DFT results

Formula; Symmetry; Case; Theory; Computed band gap [eV]
AgAlSiTe4; I-4, no. 82; -; WC; 1.19
WGeAs; C2/m, no. 12; -; HSE06; 0.00
Ca3Mg2Al; P4/mmm, no. 123; -; LDA; 0.00
YIn6(101) slab; P4/nbm, no. 125; 7.7 Å film; HSE06; 0.00